Computed values

When polar orthorhombic ZrO2 (space group 29) with cation-site Zn at 3.12% and compensating O vacancies on 1.56% of the O sublattice (in-plane lattice fixed to the polar phase's (001) plane at -2% biaxial strain, most stable orientation of this phase, one Zr31ZnO63 special quasirandom structure) is calculated with r²SCAN+rVV10, the effective coordination number of Zn is 4.8, the mean bond length of Zn is 2.078 Å, the effective coordination number of Zr is 6.6, the mean bond length of Zr is 2.140 Å, the effective coordination number of O is 3.4 and the mean bond length of O is 2.138 Å.

We ran LAK on r²SCAN geometries on a Zn atom (bonded to 4 O; 3.76 Å from the defect) at an O vacancy holding one H (charge -1; as H on metal; the missing O was bonded to 4 In; nearest metals In at 2.0 Å, In at 2.4 Å, Zn at 2.6 Å, In at 2.8 Å and In at 2.8 Å) in a-InGaZnO (In:Ga:Zn = 10:1:1) (remark: such values missed their lab check; a learned potential made the glass; it may ionize in a larger cell; metals trap two of the electrons, and in HSE06 such forms are almost never as stable as charge +1; includes a lasting rearrangement of the glass; the sign means little, as η is near 1) and found that its quadrupole coupling C_Q of ⁶⁷Zn is 6.2 MHz.

We ran optB88-vdW//rev-vdW-DF2 on the reaction Co(tmeda)Cl2* → Co(CH3N(CH2)CH2CH2N(CH3)CH3)Cl2* + H* on Si-terminated CoSi2(111) precovered with 6.1 Co per nm² (1.49 nm² cell, tmeda: tetramethylethylenediamine) (remark: the same calculation in rev-vdW-DF2 missed its lab check on clean surfaces' barriers; the barrier may be too high, as the path starts above the reactants' lowest state) and found that its energy of the transition state relative to the gas-phase reactant is -1.63 eV.

When an O atom (bonded to 2 Ga and 1 Zn; 3.84 Å from the defect) at an O vacancy with one H 4.1 Å away (charge -1; as H on metal; the missing O was bonded to 2 Ga and 1 Zn; the metals nearest to the vacant site are Zn at 1.3 Å, Ga at 1.4 Å, Ga at 2.5 Å, Ga at 3.3 Å and Ga at 3.7 Å) in a-GaZnO (Ga:Zn = 2:1) is calculated with LAK on r²SCAN geometries (remark: such values missed their lab check; a learned potential made the glass; metals trap two of the electrons; includes a lasting rearrangement of the glass), the quadrupole coupling C_Q of ¹⁷O is 4.77 MHz.

When an ordered alloy with Li substituting for 1 of 16 Cu atoms in copper (space group Fm-3m) (neutral Cu15Li cell of space group Im-3m, uniaxial tension along [110], other stress components relaxed) is calculated with r2SCAN meta-GGA, the volume change (at 8.8% tensile strain) is 1.6 % and the volume change (at 10% tensile strain) is 1.5 %.

We ran DD-r²SCAN on Nb on Ga's site in zinc-blende GaAs (space group F-43m) (net spin 1 μB at charge +1 and 2 μB at charge 0) (remark: such values missed their lab check) and found that its vertical emission energy if radiative (electron capture at charge +1) is 1.00 eV, its vertical photoionization energy (electron release from charge 0) is 1.20 eV, its vertical emission energy if radiative (hole capture at charge 0) is 0.14 eV and its vertical photoionization energy (hole release from charge +1) is 0.35 eV.

When a single Ti adatom at a close-packed step on the Nb(110) surface is calculated with r²SCAN+rVV10 (remark: functionals disagree on its spin; the slab's magnetism may be an artefact), the energy at the step's foot relative to the terrace is -0.902 eV.

We ran r2SCAN meta-GGA on an extra N atom in amorphous Ti35Al15N50 (in one cell, at the highest saddle of the easiest endless path, with nearby atoms Ti 1.81, Ti 1.98, Ti 2.23 Å away, without zero-point energy) (remark: not checked against measurements; exchange with the host's own atoms wasn't searched, and may be easier; for H in metallic glasses such barriers are mostly above the measured ones; a learned potential made the glass) and found that its activation energy of permeation (per atom, from N2 gas) is 1.12 eV and its activation energy of diffusion is 3.28 eV.

We ran HSE06 hybrid DFT on the Y_{Al}–Zr_{Al} center in sapphire (aluminum(III) oxide) (charge -1, spin 1, about C1 symmetry, nucleus: O with 2 Al at 1.74 to 1.83 Å, 1 Zr at 2.10 Å and 1 Y at 2.21 Å, 2.1 Å from the atom with the most spin) and found that its principal ¹⁷O hyperfine value (smallest in size) is 1.40 MHz, its principal ¹⁷O hyperfine value (middle in size) is 2.55 MHz, its principal ¹⁷O hyperfine value (largest in size) is 7.02 MHz and its core-polarization part of the isotropic ¹⁷O hyperfine coupling is 1.01 MHz.

We ran HSE06 hybrid DFT on P on Se's site in Ge4Se3S (space group P-1) (an ordered alloy, on the 2i site with 3 Ge neighbours at a mean 2.56 Å) (remark: a charge may not be stable; a further charge may be stable; not checked against measurements) and found that its highest stable charge is 1 e and its lowest stable charge is -1 e.

We ran LDA on r²SCAN+rVV10 geometries on a zero-bias junction of w-Zn0.67Mg0.33O(0001) with Si-terminated NiSi2(111) on both sides (8 cation planes, zigzag-chain ordering, coherently strained CaF2-structure NiSi2, abrupt single-domain) (remark: the same calculation in r2SCAN+rVV10 missed its lab check; carriers spilled into the film in r2SCAN+rVV10, so barriers and fields reflect a pinned band edge, not the interface; includes any change in the interface's bonding) and found that its change in the electron barrier on polarization switching (pointing away from the electrode minus toward it) is 0.02 eV.

We ran RPBE//rev-vdW-DF2 on the reaction CH3CH2I* → C2H5* + I* on Ru(0001) precovered with 1.3 cod per nm² (1.59 nm² cell, cod: 1,5-cyclooctadiene) (remark: any barrier to entering the layer is left out; further bonds break past the saddle) and found that its energy of the transition state relative to the gas-phase reactant is 0.00 eV.

We ran rev-vdW-DF2 on the band of the O-H stretch of weakly hydrogen-bonded OH bonded to Si (the higher in wavenumber of 2 such; one mode per cell) at the reacting site after the step O-H* + RuCpEt(CO)2 → O-Ru(C5H5)(CO)2* + C2H6 on (101) surface of α-cristobalite SiO2 with 4.9 Q³ silanols/nm² (1.6 nm² supercell) (remark: such values missed their lab check in r2SCAN+rVV10; the product may have lower forms) and found that its harmonic wavenumber is 3693 cm-1.

We ran r2SCAN meta-GGA on a Ga atom (bonded to 5 O at 1.86 to 2.03 Å) in amorphous Ga-Zn oxide (Ga:Zn = 1:2) (defect-free, quenched sample 4) (remark: such values missed their lab check; a learned potential made the glass) and found that its quadrupole coupling C_Q of ⁷¹Ga is -13.0 MHz and its field-gradient asymmetry η is 0.14.

When an In atom (bonded to 6 O; 3.85 Å from the defect) at an O vacancy with one H 3.0 Å away (charge -1; as H on metal; the missing O was bonded to 1 In and 2 Zn; the metals nearest to the vacant site are In at 1.5 Å, Zn at 1.7 Å, Zn at 2.6 Å, Ga at 3.1 Å and Zn at 3.1 Å) in amorphous In-Ga-Zn oxide (In:Ga:Zn = 1:1:4) is calculated with r2SCAN meta-GGA (remark: such values missed their lab check, which had only other elements; a learned potential made the glass; metals trap two of the electrons, and in HSE06 such forms are almost never as stable as charge +1), the quadrupole coupling C_Q of ¹¹⁵In is 236 MHz and the field-gradient asymmetry η is 0.80.

When the etch step F2(g) → F (on a further Si) + F (on the site's neighbour Si), with none of the surface's bonds parted (the first reaction of F2 near the Si-Si back bond of (*Si)2(*SiH)SiH; doped with P; P in place of a subsurface Si, two bonds from the site) on Si(100)-(2×1), with one H on each dimer atom (1.18 nm² cell) is calculated with HSE06-D3(BJ)//r²SCAN+rVV10 (remark: for very heavy doping, and the dopant's effect is uncertain by about 0.1 eV; its electronic state is in doubt; its k-points omit Γ, so the gap may be too wide), the calculated gap of the thin slab with its surface states (with the products adsorbed) is 0.30 eV.

We ran DD-PBE0 on r²SCAN geometries on an extra Mo atom in amorphous Y2O3 (mean over cells' lowest sites) (remark: not checked against measurements; a learned potential made the glass; charge or spin leaves the guest in some cells) and found that its transition level above valence band (+1/0) is 4.80 eV.

We ran RPBE//r²SCAN+rVV10 on the ligand transfer F* + SiH4 → H* + SiH3F, which hands H to a top Hf atom (originally bonded to 5 F and 3 O) on fluorine-terminated m-HfO2(-111) with a F surface density of 18.3 nm⁻² (surface unit cell of 1.31 nm²) (remark: not checked against measurements; the product has a lower form; the starting site has a lower form; the surface is metastable, as it has a lower form) and found that its reaction energy (from the separated reactants to the separated products) is 1.01 eV and its desorption energy of the gaseous product is -0.41 eV.

When a S_{i} center in vanadium disilicide (space group P6_222) (ground-state configuration, S adjacent to 4 Si and 4 V, for H2S reacting to give dissolved S and free H2) is calculated with RPBE on rescaled r²SCAN geometries (remark: not checked against measurements), the solution energy (without zero-point energy) is 5.61 eV and the solution energy (with zero-point energy from r2SCAN) is 5.54 eV.

We ran ωB97M-V//ωB97X-D3(BJ) on the gas-phase protolysis Ru(C2H5)Cp(CO)2 + H2O2 → Ru(OOH)Cp(CO)2 + C2H6 (remark: this method missed its lab check on activation energies) and found that its transition-state enthalpy at 298 K (relative to the separated reactants, singlet path, step 2 of 2) is 60.6 kJ/mol.

When acetic acid adsorbed on bare tetragonal W2N(001), of the β-Mo2N type (coverage 0.68 per nm², reacted: split into C2H3O (on W) and OH (on W), 1 C-O bond opened) is calculated with r²SCAN+rVV10 (remark: this method missed its lab check; the surface is metastable, as it has a lower form; other products may be lower), the reactive adsorption energy from the gas (negative if exothermic) is -3.04 eV.

We ran r²SCAN+rVV10 on wurtzite Zn0.67Mg0.33O with Ca on 16.7% of the cation sites (stress-free, one quasi-random Zn24Mg16Ca8O48 cell) (remark: not checked against measurements) and found that its static permittivity perpendicular to c (at fixed strain) is 7.20 and its static permittivity along c (at fixed strain) is 8.85.

We ran PBEsol on r²SCAN geometries on Sb migration by the vacancy mechanism in RuSi (space group Pm-3m) (on Si's site, paired with a vacancy of Si) (remark: the same calculation in r2SCAN missed its lab check) and found that its activation energy of diffusion at a fixed vacancy concentration is 2.25 eV.

We ran BEEF-vdW on rescaled rev-vdW-DF2 geometries on the Sc_Zr defect 4.6 Å beneath the Si-terminated (021) surface of ZrSi2 (unit-cell axes c < a < b) (remark: the same calculation in rev-vdW-DF2 missed its lab check on pure metals) and found that its substitution energy (Sc taken from solid Sc, Zr returned to solid Zr) is 0.39 eV.

We ran LDA on r²SCAN+rVV10 geometries on a free-standing (001) film of 6 cation layers cut from polar orthorhombic (Pca21) HfO2 (polar axis c, 1×2 cell, with 2 × (OH⁻ added on the positive face and H⁺ added on the negative face), doped with 1 Mg for Hf and 1 O vacancy per 52 Å² cell, dopants in the outermost cation layer at the polarization's positive face) (remark: the same calculation in r2SCAN+rVV10 missed its lab check; the doped film is only metastable with the dopants in the middle; includes a lasting rearrangement of the host with the dopants in the middle; includes a rearrangement of a face with the dopants in the middle) and found that its segregation energy from the film's middle (negative if favorable) is -0.100 eV per Mg.

When V_S + O near the interface of amorphous HfO2 on single-layer WS2 (1.5 Å inside the WS2 monolayer, measured from interface 1) is calculated with r²SCAN+rVV10 (remark: one site in one model; not checked against measurements), the passivation reaction energy (negative if exothermic) exchanging atoms with O2 molecules (Fermi level at mid-gap of monolayer WS2) is -4.60 eV and the passivation reaction energy (negative if exothermic) from H2O, releasing H2 (Fermi level at mid-gap of monolayer WS2) is -2.12 eV.

We ran rev-vdW-DF2 on the reaction 2 AlH(CH3)2(g) + RuO4(g) → RuAl2(s) + 4 CO(g) + 7 H2(g) (remark: this method missed its lab check, putting depositions too far uphill) and found that its electronic reaction energy is -1.04 eV, its reaction free energy with each gas at 1 bar (200 °C) is -6.51 eV, its reaction free energy with each gas at 1 bar (300 °C) is -7.42 eV and its reaction free energy with each gas at 1 bar (400 °C) is -8.35 eV.

When a Zn atom (bonded to 2 C, and to F and 2 Al of the surface) of intact adsorbed ZnEt2 on AlN(0001), with three F for every four top Al atoms (coverage 1.00 per nm²) is calculated with r²SCAN ΔSCF on r²SCAN+rVV10 geometries (remark: its lab check passed, but had no case like this; the slab has an unscreened polarization field; the slab's own field lowers the top's lines by roughly 0.55 eV against the substrate's; its calibration, in a metal, may not carry over; at best metastable, as a reacted form is lower; a bond of the surface opens), the core-level Zn 2p3/2 binding energy (from the vacuum level of the adsorbate-free surface, calibrated to one measured line) is 1029.43 eV.

We ran r²SCAN on HSE06 geometries on the F_{O}–V_{O} center in bixbyite yttrium sesquioxide (charge 0, spin 1/2, about C1 symmetry, nucleus: Y with 5 O at 2.27 to 2.32 Å, 4.05 Å from the atom with the most spin) (remark: hardly checked against measurements for such a metal; the orbital term is left out, and may be large; the isotropic part lacks core polarization) and found that its isotropic ⁸⁹Y hyperfine coupling a is -46.0 MHz and its axial ⁸⁹Y hyperfine coupling b (A∥ = a + 2b) is -2.73 MHz.

When a lone Y ad-atom on Mo(110) is calculated with r²SCAN+rVV10 (remark: this method missed its lab check on barriers), the hopping diffusion barrier in the easiest direction is 0.188 eV.

When an O-vacancy–2F complex near the interface of an amorphous Al2O3 overlayer on monolayer WSe2 (1.7 Å into the a-Al2O3 from interface 1) is calculated with HSE06+D3(BJ) (remark: one site in one model; a lower structure may be missing; not checked against measurements), the binding energy (positive if bound) relative to 2 free F atoms (Fermi level at the VBM of monolayer WSe2) is 11.03 eV.

When Al(CH3)3* → Al(CH3)2* + CH3* on F-precovered, Al-terminated Al3Ti(110) (15.0 F/nm²) (1.4 nm² surface supercell) is calculated with RPBE//rev-vdW-DF2 (remark: the layer has a lower arrangement that the search missed; the saddle has no imaginary mode on a rigid slab; the surface itself rearranges; may include a further rebuilding of the surface; any barrier to entering the layer is left out; the saddle is mainly another motion than the bond's breaking), the energy of the transition state relative to the gas-phase reactant is 0.70 eV.